Computed values

When InAl3P2Sb2 (Cm) (-2% biaxial strain in the (001) plane) is calculated with SevenNet-0 (machine-learned potential), the lowest ω_opt(Γ) (< 0 if imaginary) is 50.66 1/cm.
When ZrSiC2 (P3m1) (-1.2% biaxial strain in the (0001) plane) is calculated with DFT-r2SCAN, the lattice parameter a is 3.338 Å, the lattice parameter c is 5.472 Å, the D_calc is 4.508 g/cc, the average nearest-neighbor distance ⟨d_NN⟩ is 1.950 Å, the shortest bond length from Si to its first coordination sphere is 1.855 Å and the longest Si–neighbour distance in the first coordination sphere is 1.996 Å.
When Zr3NiO (Cmcm) (under biaxial strain of -1% in the (001) plane) is calculated with DFT-r2SCAN, the lattice parameter a is 3.302 Å, the b is 10.84 Å, the lattice parameter c is 8.851 Å, the D_calc is 7.307 g/cc, the average nearest-neighbor distance ⟨d_NN⟩ is 2.354 Å and the shortest bond length from Ni to its first coordination sphere is 2.638 Å.
When IrGeTe4 (P-1) is calculated with DFT-HSE06, the average volume per atom is 26.0 A^3/atom.